With DFT-LDA, we obtain for Cd on the Al site (3-fold site) in D011 nickel trialuminide (1-in-24 replacement) an electronic DOS in a window of about ±0.4 eV centered on the Fermi energy of 0.302 states/eV per atom.
Calculations on Pd2Rh9Ir3Cr2 (Fmm2, no. 42) with PBEsol+DMFT yield a largest persistent d-electron local moment in the paramagnet of 0.961 Bohr magnetons, a largest instantaneous d-shell magnetic moment of 2.321 Bohr magnetons and a mass enhancement m*/m of 1.360.
With BLYP, we obtain for a neutral missing Ta atom in Al4Ta2Zr (I4/mmm, no. 139) (relative to the pure elements, supercell of 28 atoms) (remark: doubtful: it includes the strain energy of another functional's geometry) a formation energy E_f of 1.57 eV.
With HISS, we obtain for a slab model of the (11-20) surface of Bi2SnHg (thickness ≈ 9 Å, indexed as {110} in the underlying cubic cell) a vacuum work function of 4.50 eV.
With DFT (PBEsol), we obtain for CrW2 (001) (Cmcm, no. 63) (10.9-Å-thick slab) a surface energy of 3.47 J m⁻².
Calculations on Ga on the Si site in NbSiSe (P4/nmm, no. 129) (1-in-8 replacement) with HSE06+D3(BJ) yield a substitution energy of 0.51 eV.
Calculations on a neutral missing S atom (site 2 of 3) in PtSn3S7Te (R3m, no. 160) (24-atom supercell) with hybrid DFT (HSE06) yield an average nearest-neighbor outward relaxation at the defect site of 0.073 Å and a largest displacement of a host atom of 0.486 Å.
With hybrid DFT (HSE06), we obtain for Ta substituting for Nb (15-fold site) in Nb5AlSn2 (C2/c) (1 in 20) a substitution energy of 0.17 eV.
With hybrid DFT (HSE06), we obtain for Pt2YbB (11-20) (P6222, no. 180) (6.2-Å-thick slab) a vacuum work function of 3.88 eV.
Calculations on Rh5Ti4Mg (110) (P4/mmm, no. 123) (8.8-Å-thick slab) with PET-OMat-S (machine-learned potential) yield a surface energy of 1.56 J m⁻².
With DFT (r2SCAN), we obtain for Pd3Rb2S4 (010) (Fddd, no. 70) (10.7-Å-thick slab) an average nearest-neighbor distance of 2.538 Å, a separation of the film's two opposite outermost atomic planes of 8.877 Å and a minimum nearest-neighbour distance of 2.282 Å.
Calculations on Zn8Zr3Sc (P3m1, no. 156) with DFT (r2SCAN) yield a cell length a of 5.229 Å and a c-axis length of 8.349 Å.
Calculations on CrAgSrTe3 (001) (P21/m, no. 11) (9.4-Å-thick slab) with BEEF-vdW yield a magnetic moment per atom of 0.51 μ_B/atom.
Calculations on PtMgP (Pmc21, no. 26) with HISS yield an electronic DOS in a window of about ±0.4 eV centered on the Fermi energy of 0.125 states/eV per atom.
With hybrid DFT (HSE06), we obtain for PtMo4Ta5 (P4/mmm, no. 123) (remark: doubtful: it includes the strain energy of another functional's geometry) a formation energy from the elements of -0.32 eV/atom.
With PET-MAD-S 1.6 (machine-learned potential), we obtain for C on the B site in AlMoB4 (Immm, no. 71) (1-in-16 replacement) a substitution energy of 1.64 eV.